Computed values

Within DFT (r2SCAN), VGaRu2 (P4/mmm, no. 123) is found to have a mean density of states in a window of roughly ±0.2 eV centred on EF of 0.373 states/eV per atom and a mean carrier speed at the Fermi energy of 3.679 10⁵ m/s.
Within hybrid DFT (HSE06), SrPtGe3 (I4mm) (at 5 GPa) is found to have a mean density of states in a window of roughly ±0.2 eV centred on EF of 0.267 states/eV per atom.
Within vdW-DF-C09, Sc2RuNi (Fm-3m) is found to have a mean density of states in a window of roughly ±0.2 eV centred on EF of 0.427 states/eV per atom, a mean carrier speed at the Fermi energy of 4.383 10⁵ m/s, a G_VRH of 65.01 GPa, a modulus of elasticity (Hill average) of 169.9 GPa, a second-order elastic constant C11 of 228.2 GPa and a second-order elastic constant C12 of 105.2 GPa.
Within DFT (r2SCAN), MoP2 (Cmc21) (+2.25% shear strain between [001] and [010]) is found to have a mean density of states in a window of roughly ±0.2 eV centred on EF of 0.161 states/eV per atom, a Drude plasma energy ħω_p averaged over directions of 2.124 eV, a direction-averaged ρλ of 46.61 10⁻¹⁶ Ω m², a strain energy Es of 3.648 meV per atom and a shear component of the stress tensor of 3.517 GPa.
Ta2CrFe (Fm-3m, no. 225) (biaxially strained by +3% in the (001) plane, cell otherwise fixed) was studied in TM, where its mean density of states in a window of roughly ±0.2 eV centred on EF equals 0.370 states/eV per atom, its mean carrier speed at the Fermi energy equals 3.257 10⁵ m/s, its strain energy Es equals 45.58 meV per atom and its average in-plane normal stress (+ tensile, − compressive) equals 16.11 GPa.
Within DFT (PBEsol), ZrCd2 (Fddd) is found to have a mean density of states in a window of roughly ±0.2 eV centred on EF of 0.801 states/eV per atom, a Drude plasma energy ħω_p averaged over directions of 3.433 eV and a direction-averaged ρλ of 16.41 10⁻¹⁶ Ω m².
Within LDA (VWN), TaFePtPd (I-4m2, no. 119) is found to have a mean density of states in a window of roughly ±0.2 eV centred on EF of 1.200 states/eV per atom, a mean carrier speed at the Fermi energy of 2.217 10⁵ m/s, an electron spin polarization in an energy window around EF of -70.98 % and a largest local spin magnetic moment μ_spin of 2.032 μ_B.
L12 VPt3 (+2% [111] uniaxial strain, lateral dimensions fixed) was studied in MN15-L, where its mean density of states in a window of roughly ±0.2 eV centred on EF equals 1.037 states/eV per atom, its electron spin polarization in an energy window around EF equals 68.30 % and its largest local spin magnetic moment μ_spin equals 2.080 μ_B. When unstrained VPt3 (phase not stated) is measured, the ordered moment is 1 μB (for V, 1.7 K, atomically ordered).
Within hybrid DFT (HSE06), Ti2Al3 (P4/m, no. 83) is found to have a mean density of states in a window of roughly ±0.2 eV centred on EF of 0.454 states/eV per atom.
AgIn2 (R-3m, no. 166) was studied in hybrid DFT (HSE06), where its mean density of states in a window of roughly ±0.2 eV centred on EF equals 0.337 states/eV per atom and its mean carrier speed at the Fermi energy equals 11.51 10⁵ m/s.
TaWMo2P4 (Pmm2, no. 25) was studied in MS-PBEl, where its mean density of states in a window of roughly ±0.2 eV centred on EF equals 0.430 states/eV per atom.
NbCo2Cu (Fm-3m, no. 225) (under biaxial strain of -1.5% in the (001) plane) was studied in SCAN, where its mean density of states in a window of roughly ±0.2 eV centred on EF equals 0.314 states/eV per atom, its mean carrier speed at the Fermi energy equals 3.487 10⁵ m/s, its strain energy Es equals 2.169 meV per atom and its average in-plane normal stress (+ tensile, − compressive) equals -1.493 GPa.
LaPtCu4 (P-6m2) was studied in DFT-LDA, where its mean density of states in a window of roughly ±0.2 eV centred on EF equals 0.481 states/eV per atom.
Sc2AsO2 (I4/mmm, no. 139) was studied in r2SCAN+SOC, where its mean density of states in a window of roughly ±0.2 eV centred on EF equals 0.126 states/eV per atom.
Within hybrid DFT (HSE06), AgTi5 (P-6m2, no. 187) is found to have a mean density of states in a window of roughly ±0.2 eV centred on EF of 0.688 states/eV per atom.
RuCu5 (Cmmm, no. 65) was studied in DFT-LDA, where its mean density of states in a window of roughly ±0.2 eV centred on EF equals 0.828 states/eV per atom.
Within DFT (PBEsol), ScNiF6 (R-3, no. 148) (under an applied pressure of 3 GPa) is found to have a mean density of states in a window of roughly ±0.2 eV centred on EF of 0.569 states/eV per atom, an electron spin polarization in an energy window around EF of 100 % and a largest local spin magnetic moment μ_spin of 0.796 μ_B.
Within MS-B86bl, SrPdAs (P63/mmc) (on the lattice of SrPdP) is found to have a mean density of states in a window of roughly ±0.2 eV centred on EF of 0.495 states/eV per atom.
Within r2SCAN+rVV10, V2Ni3 (I4/mmm) is found to have a mean density of states in a window of roughly ±0.2 eV centred on EF of 0.965 states/eV per atom.
Within hybrid DFT (HSE06), TiRh3 (P6_3/mmc, no. 194) is found to have a mean density of states in a window of roughly ±0.2 eV centred on EF of 0.551 states/eV per atom.
Within hybrid DFT (HSE06), β-Sn (I41/amd) (+0.5% uniaxial strain along [100]) is found to have a mean density of states in a window of roughly ±0.2 eV centred on EF of 0.415 states/eV per atom, a mean carrier speed at the Fermi energy of 14.36 10⁵ m/s, a strain energy Es of 0.177 meV per atom and a uniaxial normal stress (compression negative) of 0.386 GPa.
Mg4PdIn (I422, no. 97) was studied in DFT (r2SCAN), where its mean density of states in a window of roughly ±0.2 eV centred on EF equals 0.314 states/eV per atom.
Ge2O (P-3m1, no. 164) was studied in DFT (PBEsol) (remark: doubtful: it relaxed to a cell whose proportions differ from the given one's by over 8%), where its mean density of states in a window of roughly ±0.2 eV centred on EF equals 0.365 states/eV per atom and its mean carrier speed at the Fermi energy equals 9.618 10⁵ m/s.
Within OFR2, Ru4SnN2O (P-6m2, no. 187) is found to have a mean density of states in a window of roughly ±0.2 eV centred on EF of 0.950 states/eV per atom.